DFT results

compound & space group & case & experiment & method & remark & result \\
\hline
cubic AgIn & Pm$\bar{3}$m & - & - & r²SCAN & - & calculated bandgap energy 0.00 eV \\
monoclinic CaGe$_4$O$_9$ & C2 & - & - & HSE & - & calculated bandgap energy 5.14 eV \\
hexagonal Sr$_2$Au$_2$PAs & P$\bar{6}$m2 & under uniaxial strain of +2.4% in the [11$\bar{2}$0] direction & - & WC & - & calculated bandgap energy 0.00 eV \\
monoclinic InB$_3$NP$_3$ & Pm & under 12 GPa pressure & - & r²SCAN & - & electronic DOS in a window of about ±0.2 eV centered on the Fermi energy 0.207 states/eV per atom \\
tetragonal HfPtMn & I4mm & - & - & PBEsol+DMFT & - & highest long-lived on-site d-electron moment in the paramagnetic (PM) phase 3.237 μ_B; instantaneous d-shell moment (maximum over sites) 3.456 μ_B \\
tetragonal FeZr$_2$Ga$_2$ & P4/mbm & - & - & MS-PBEl & - & ΔH$_f$ -0.50 eV per atom \\
orthorhombic ScGa$_2$Al$_4$P$_7$ & Imm2 & - & - & r²SCAN & - & ΔH$_f$ -0.71 eV per atom \\
orthorhombic C$_2$H$_3$P & Cmc2$_1$ & under 3 GPa pressure & - & r²SCAN+rVV10 & - & calculated bandgap energy 2.81 eV \\
Ta5W2 & C2/m & - & - & vdW-DF-cx & - & electronic DOS in a window of about ±0.2 eV centered on the Fermi energy 0.926 states/eV per atom \\
monoclinic Sr$_2$YScAg$_4$Zn$_4$ & C2/m & +2.25% [001]/[010] shear strain & - & GGA-PBEsol & - & electronic DOS in a window of about ±0.4 eV centered on the Fermi energy 0.727 states/eV per atom; elastic strain energy 0.580 meV atom⁻¹; tangential stress 0.420 GPa \\
hexagonal LaIr$_3$Ni$_2$ & P6/mmm & - & - & MACE-MPA-0 (machine-learned potential) & - & ΔH$_f$ -0.41 eV per atom \\
monoclinic FeGeO$_2$ & Cm & - & - & r²SCAN+rVV10 & - & volumetric mass density 5.534 g/cm³; average nearest-neighbour interatomic distance 1.900 angstrom; unit cell dimension a 14.63 angstrom; unit cell dimension b 2.896 angstrom; c lattice constant 4.548 angstrom; conventional unit cell angle β 90.00 deg \\
TiW2Mo4Al & R3m & +1% uniaxial strain along [0001] & - & r²SCAN & - & volume 15.7 Å³/atom \\
hexagonal Y$_3$FeInS$_7$ & P6$_3$ & - & - & r²SCAN & - & polycrystalline shear modulus in the Voigt-Reuss-Hill approximation 35.19 GPa; Hill Young's modulus E$_H$ 90.00 GPa; elastic modulus C$_{11}$ 111.8 GPa; elastic modulus C$_{12}$ 39.83 GPa; elastic modulus C$_{13}$ 44.23 GPa \\
Hf3CdC2 & P63/mmc & - & - & r²SCAN & - & volume 15.8 Å³/atom \\
hexagonal VNiBi & P6$_3$/mmc & - & - & LDA & not the ground state & electronic DOS in a window of about ±0.4 eV centered on the Fermi energy 1.082 states/eV per atom; spin polarization around the Fermi energy 16.45 %; highest spin magnetic moment among all atomic sites 1.321 μ_B \\
trigonal Ge$_2$Al$_2$S$_5$ & P$\bar{3}$m1 & - & - & LDA (VWN) & - & electronic DOS in a window of about ±0.2 eV centered on the Fermi energy 0.057 states/eV per atom \\
tetragonal Co$_2$Pt$_4$AuCu & P4mm & ε$_{biax}$ = +3% in the (110) plane, all other strains zero & - & PBEsol+DMFT & - & highest long-lived on-site d-electron moment in the paramagnetic (PM) phase 1.707 μ_B; instantaneous d-shell moment (maximum over sites) 1.949 μ_B \\
trigonal BaPbAu$_2$As$_2$ & P$\bar{3}$m1 & (11$\bar{2}$0) in-plane biaxial strain of +0.8% & - & MVS & - & electronic DOS in a window of about ±0.2 eV centered on the Fermi energy 0.132 states/eV per atom \\
tetragonal Hf$_2$GeSi$_2$ & P4/mbm & - & - & PBEsol+SOC & - & electronic DOS in a window of about ±0.2 eV centered on the Fermi energy 0.661 states/eV per atom \\
orthorhombic CsH$_2$PO$_4$ & Fdd2 & - & CsH2PO4 (P21/m): formation enthalpy = -374 kcal/mol, or -2.027 eV/atom (298 K) & MACE-MPA-0 (machine-learned potential) & - & ΔH$_f$ -2.01 eV per atom \\
orthorhombic Sr$_4$Cd$_3$Ga & Pmm2 & - & - & HISS & - & volume 34.9 Å³/atom \\
trigonal AlB$_2$N$_2$P & P3m1 & under 4 GPa pressure & - & HSE & - & volume 9.2 Å³/atom \\
orthorhombic SrMgSi & Pnma & under uniaxial strain of -1% in the [100] direction & - & GGA-PBEsol & - & elastic strain energy 0.747 meV atom⁻¹; uniaxial stress σ (positive in tension) -0.948 GPa \\
cubic Fe$_8$Co$_4$PbGe$_3$ & P$\bar{4}$3m & - & - & GGA-PBEsol & - & magnetization M 1.28 μB/atom \\
MnRh2In & P4/mmm & +2% biaxial strain in the (001) plane & - & r²SCAN & doubtful; without LO-TO splitting & highest optical phonon frequency at Γ 241 cm^-1 \\
orthorhombic Fe$_5$PtPdNi & Amm2 & - & - & GGA-PBEsol & - & unit cell dimension a 3.653 angstrom; unit cell dimension b 7.397 angstrom; c lattice constant 7.232 angstrom; volumetric mass density 10.86 g/cm³; average nearest-neighbour interatomic distance 2.563 angstrom \\
monoclinic BaWP$_3$ & C2/m & - & - & LDA & - & electronic DOS in a window of about ±0.2 eV centered on the Fermi energy 0.378 states/eV per atom \\
SbSeI & P63mc & - & - & r²SCAN+D4 & - & direction-averaged hole mass m$_h$ (harmonic mean) 0.887 m₀ \\
Bi1 Cs2 I6 In1 & R3 & [1-100]–[0001] shear strain: +1.5% & - & r²SCAN & doubtful: the cells may differ in a second way, such as a distortion that only some of them made, so their differences needn't come from the stated change & direction-averaged hole mass m$_h$ (harmonic mean) 0.067 m₀ \\
orthorhombic ZnSnO$_2$ & Imma & - & - & r²SCAN+D3(BJ)-ATM & - & volume 16.7 Å³/atom \\
NbV2S2Se4 & P3m1 & spins ferromagnetic & - & rev-vdW-DF2 & - & unit cell dimension a 3.321 angstrom; c lattice constant 19.11 angstrom; volumetric mass density 5.227 g/cm³; average nearest-neighbour interatomic distance 2.488 angstrom \\